Computed values

NiSc₂Ca [P4/mmm, no. 123]
functional: DFT (PBEsol)
volume per atom: 22.6 Å3/atom

C₃H₂₀N₄S₁₀ [Fmm2, no. 42]
functional: PET-OMAD-S+D3(BJ) (machine-learned potential)
volume per atom: 12.7 Å3/atom